LaNi2Sn (R-3m) by HSE12s+SOC -> DOS near E_F (about ±0.2 eV) 0.713 states/eV per atom, ⟨v_F⟩ 4.078 10⁵ m/s
InTiPt6 (P4/mmm) by hybrid DFT (HSE06) -> DOS near E_F (about ±0.2 eV) 0.436 states/eV per atom, polycrystalline shear modulus in the Voigt-Reuss-Hill approximation 86.41 GPa, polycrystalline Young's modulus (Hill) 231.1 GPa, single-crystal elastic constant C11 317.9 GPa, single-crystal elastic constant C12 194.6 GPa, single-crystal elastic constant C13 197.3 GPa
Zr2N (P4_2/mnm) by DFT-PBEsol -> DOS near E_F (about ±0.2 eV) 0.522 states/eV per atom, direction-averaged Drude plasma frequency 4.056 eV, ħω_p,ab 3.347 eV, unscreened plasma frequency along c 5.192 eV, orientationally averaged ρλ figure of merit 13.86 10⁻¹⁶ Ω m², in-plane ρλ product 20.34 10⁻¹⁶ Ω m²
In3P2As (P-3m1) by MS-B86bl -> DOS near E_F (about ±0.2 eV) 0.455 states/eV per atom
BaCa3Zn2 (P4mm) by OFR2 -> DOS near E_F (about ±0.2 eV) 0.826 states/eV per atom
NbAg4 (I4/m), -3% equibiaxial strain in (001), other strain components zero by DFT-PBEsol -> DOS near E_F (about ±0.2 eV) 0.845 states/eV per atom, strain energy E_s 30.79 meV atom⁻¹, mean in-plane normal stress in the tension-positive convention -10.93 GPa
HfCuIn (P63mc) by mBEEF -> DOS near E_F (about ±0.2 eV) 0.239 states/eV per atom
Zr2MoAu (Fm-3m), in the unit cell of Ti2MoAu by WC -> DOS near E_F (about ±0.2 eV) 0.673 states/eV per atom, ⟨v_F⟩ 4.645 10⁵ m/s
Mn4Pd3Ni (P4/mmm) by DFT (r2SCAN) -> DOS near E_F (about ±0.2 eV) 0.280 states/eV per atom, spin polarization near the Fermi level -11.36 %, maximum local spin moment 4.226 μB
TaWMo2N4 (P-3m1), pressure: 12 GPa by DFT (r2SCAN) -> DOS near E_F (about ±0.2 eV) 0.307 states/eV per atom
Zr2NbCo2 (Immm) by DFT-PBEsol -> DOS near E_F (about ±0.2 eV) 0.913 states/eV per atom, polycrystalline shear modulus in the Voigt-Reuss-Hill approximation 44.58 GPa, polycrystalline Young's modulus (Hill) 122.8 GPa, Hill-averaged Poisson ratio 0.377, longitudinal wave speed c_L in a polycrystal 5.329 km s⁻¹, polycrystalline shear wave velocity 2.369 km s⁻¹
Ru2NiAl3 (Cmmm) by rSCAN -> DOS near E_F (about ±0.2 eV) 0.232 states/eV per atom
SrPtNi (Imma) by DFT-PBEsol -> DOS near E_F (about ±0.2 eV) 0.812 states/eV per atom, polycrystalline shear modulus in the Voigt-Reuss-Hill approximation 47.78 GPa, polycrystalline Young's modulus (Hill) 125.6 GPa, Hill-averaged Poisson ratio 0.315, longitudinal wave speed c_L in a polycrystal 4.075 km s⁻¹, polycrystalline shear wave velocity 2.120 km s⁻¹
TiHfGaAl (Pmmm) by DFT (r2SCAN) -> DOS near E_F (about ±0.2 eV) 0.637 states/eV per atom, ⟨v_F⟩ 4.885 10⁵ m/s
LiAgAsCl6 (C2) by optB88-vdW (remark: doubtful: the average over energy may be far from the value at the Fermi level itself, and can even change the other way) -> DOS near E_F (about ±0.2 eV) 0.446 states/eV per atom
SnSTe (C2/m), -0.8% isotropic strain within the (100) plane by rVV10 -> DOS near E_F (about ±0.2 eV) 0.282 states/eV per atom, strain energy E_s 0.751 meV atom⁻¹, mean in-plane normal stress in the tension-positive convention -0.624 GPa
LaGa3Al4 (P4/mmm) by HSE12 -> DOS near E_F (about ±0.2 eV) 0.314 states/eV per atom
CaY3 (P-6m2) by SCAN -> DOS near E_F (about ±0.2 eV) 1.737 states/eV per atom, ⟨v_F⟩ 1.461 10⁵ m/s
SrLaNb2O6 (I-42m) by DFT-PBEsol -> DOS near E_F (about ±0.2 eV) 0.355 states/eV per atom
Si2GeSn (P3m1), -3% biaxial strain in the (10-10) plane by DFT (r2SCAN) -> DOS near E_F (about ±0.2 eV) 0.107 states/eV per atom, strain energy E_s 23.25 meV atom⁻¹, mean in-plane normal stress in the tension-positive convention -5.278 GPa
PdNiGe (P4/nmm), -1.5% biaxial strain in the (110) plane by hybrid DFT (HSE06) -> DOS near E_F (about ±0.2 eV) 0.129 states/eV per atom, strain energy E_s 6.612 meV atom⁻¹, mean in-plane normal stress in the tension-positive convention -5.447 GPa
NbS (I4_1md) by DFT (r2SCAN) -> DOS near E_F (about ±0.2 eV) 0.547 states/eV per atom, ⟨v_F⟩ 4.713 10⁵ m/s, direction-averaged Drude plasma frequency 4.866 eV, ħω_p,ab 5.293 eV, unscreened plasma frequency along c 3.874 eV, orientationally averaged ρλ figure of merit 11.38 10⁻¹⁶ Ω m²
Ge2Si2C (R3m), -1.2% biaxial strain in the (0001) plane by GFN1-xTB (tight binding) -> DOS near E_F (about ±0.2 eV) 0.096 states/eV per atom, strain energy E_s 3.115 meV atom⁻¹, mean in-plane normal stress in the tension-positive convention -2.227 GPa
Pd5Al3 (Cmmm) by hybrid DFT (HSE06) -> DOS near E_F (about ±0.2 eV) 0.276 states/eV per atom
Hf2CuB2 (Cmmm) by hybrid DFT (HSE06) -> DOS near E_F (about ±0.2 eV) 0.297 states/eV per atom
VIr2Zn (P4/mmm), at 4 GPa by TM -> DOS near E_F (about ±0.2 eV) 0.740 states/eV per atom, ⟨v_F⟩ 5.019 10⁵ m/s
ScRu3C (Pm-3m) by optB86b-vdW -> DOS near E_F (about ±0.2 eV) 0.719 states/eV per atom
Mo2BP (P6_3/mmc) by DFT-PBEsol -> DOS near E_F (about ±0.2 eV) 0.596 states/eV per atom, polycrystalline shear modulus in the Voigt-Reuss-Hill approximation 121.0 GPa, polycrystalline Young's modulus (Hill) 313.1 GPa, single-crystal elastic constant C11 362.9 GPa, single-crystal elastic constant C12 145.0 GPa, single-crystal elastic constant C13 230.7 GPa
Zn4GaSi (Pmmm), in the unit cell of Zn4GaAl by SG4 -> DOS near E_F (about ±0.2 eV) 0.326 states/eV per atom
Ba2Ni3Ga (Pmm2) by DFT (r2SCAN) -> DOS near E_F (about ±0.2 eV) 0.797 states/eV per atom, polycrystalline shear modulus in the Voigt-Reuss-Hill approximation 21.32 GPa, polycrystalline Young's modulus (Hill) 56.64 GPa, Hill-averaged Poisson ratio 0.328, longitudinal wave speed c_L in a polycrystal 3.677 km s⁻¹, polycrystalline shear wave velocity 1.860 km s⁻¹
Cr3Ga (Fm-3m) by HSE12 -> DOS near E_F (about ±0.2 eV) 0.367 states/eV per atom, spin polarization near the Fermi level 1.86 %, maximum local spin moment 3.848 μB
Pd2GaAl2 (P-3m1) by optB88-vdW -> DOS near E_F (about ±0.2 eV) 0.251 states/eV per atom